Calculated properties

Formula, Space group, Method, Electron effective mass [electron masses]
ZnSiO3, Imm2, PBEsol+D3, 0.34